First-principles data

At the RPBE//rev-vdW-DF2 level, RhF6 adsorbed on Al/Rh-terminated RhAl(110) precovered with 15.8 Rh per nm² (1.01 nm² cell) (remark: the same calculation in rev-vdW-DF2 missed its lab check on clean surfaces; the surface itself rearranges; the program warned about an electronic state) shows a binding energy to the surface (negative if bound) of -3.18 eV.
According to r2SCAN, an O atom (bonded to 2 In and 1 Ga; 2.56 Å from the defect) at an O vacancy with one H 4.4 Å away (charge +1; as H on metal; the missing O was bonded to 1 In and 2 Ga; the metals nearest to the vacant site are Ga at 2.1 Å, Ga at 2.5 Å, In at 2.7 Å, In at 3.1 Å and Ga at 3.2 Å) in amorphous oxide of In and Ga in the atomic ratio 2:1 (remark: not checked against measurements; a learned potential made the glass; without the cell's charged background, about 0.2 eV higher per unit of positive charge; with the core hole its sign may differ) has an O 1s XPS binding energy shift (initial-state approximation) referenced to the mean of all O sites in the defect-free film of -0.07 eV and an initial-state O 1s core-level binding energy shift relative to the same atom in the defect-free structure of -0.08 eV.
At the DD-PBE0 on HSE06 geometries level, the Mn-vacancy pair (Mn_Ga–V_N) in wurtzite GaN [P63mc, hexagonal] (net charge +1, S = 2 spin state, roughly Cs-symmetric) shows a spin population summed over all Ga atoms of 0.15 electrons, a spin population summed over all Mn atoms of 3.81 electrons and a spin population summed over all N atoms of 0.04 electrons.
According to harmonic transition-state theory on r2SCAN+rVV10//rev-vdW-DF2, the reaction MoH2Cp2* + O* → MoH2(cyclo[CCHCHCHCH])(Cp)* + OH* on Mo(110) (remark: the same calculation in rev-vdW-DF2 missed its lab check on barriers; an adsorbate's ring lies on the surface, and has nearly left its metal) has a log10 k_fwd (s⁻¹ per site, unit coverages) at 200 °C of -3.9, a log10 k_fwd (s⁻¹ per site, unit coverages) at 300 °C of -0.9, a log10 k_fwd (s⁻¹ per site, unit coverages) at 400 °C of 1.1 and a log₁₀(k_−1/s⁻¹), reverse step, per site with θ = 1 for each reacting adsorbate, T = 300 °C of 2.1.